Computed values

RPBE on rescaled r2SCAN geometries gives an isolated 4.8 nm thick (110) slab of copper dialuminide (CuAl2) (I4/mcm) (45 atomic planes, both surfaces truncated at the Al plane 1.35 Å above the next Al plane, current in the [001] direction at 300 K) (remark: not checked against measurements) a ballistic Landauer conductance per width of 55.0 G₀/nm, a Sharvin conductance per unit area of 0.869 ×10¹⁵ S/m², a ballistic conductance per unit area relative to bulk of 0.769 and a fraction of bulk conductivity at the same constant scattering time of 0.642.